rev-vdW-DF2 predicts that the reaction chd* → cyclo[CH2CHCHCHCHCH]* + H* on Ru(0001) precovered with 3.1 Me-amd per nm² (1.59 nm² cell, Me-amd: N,N'-dimethylacetamidinate, chd: 1,3-cyclohexadiene) has a d_TS(C-H), breaking bond of 1.38 Å, a ν‡ (magnitude of the imaginary frequency, fixed slab) of 582 1/cm, a net Bader charge on the adsorbate in the activated complex of -0.55 e and a ZPVE correction to the forward barrier height of -0.13 eV. rev-vdW-DF2 gives the reaction Rh(cod)(Cp)* → Rh(cyclo[CCHCHCHCH])(cod)* + H* on Rh(211) precovered with 7.9 NH per nm² (1.78 nm² cell, cod: 1,5-cyclooctadiene) a d_TS(C-H), breaking bond of 1.52 Å, a ν‡ (magnitude of the imaginary frequency, fixed slab) of 810 1/cm, a net Bader charge on the adsorbate in the activated complex of -0.15 e and a ZPVE correction to the forward barrier height of -0.15 eV. rev-vdW-DF2 predicts that the loss of one H atom from adsorbed (CH3)3CNH2 to the Ir(111) surface, leaving CH3C(CH2)(CH3)NH2* and H*, at a PF3 precoverage of 2.9 per nm² (periodic surface cell of 1.03 square nanometres) has a d_TS(C-H), breaking bond of 1.51 Å, a ν‡ (magnitude of the imaginary frequency, fixed slab) of 819 1/cm, a net Bader charge on the adsorbate in the activated complex of 0.28 e and a ZPVE correction to the forward barrier height of -0.13 eV. rev-vdW-DF2 gives H abstraction from adsorbed Mo((CH3)3CN)2(N(CH3)2)2, giving Mo(CH3C(CH2)(CH3)N)((CH3)3CN)(N(CH3)2)2* and H*, on Mo(110) at a CO precoverage of 4.6 nm⁻² (periodic surface cell of 1.75 square nanometres) a d_TS(C-H), breaking bond of 1.58 Å, a ν‡ (magnitude of the imaginary frequency, fixed slab) of 980 1/cm, a net Bader charge on the adsorbate in the activated complex of -1.50 e and a ZPVE correction to the forward barrier height of -0.17 eV.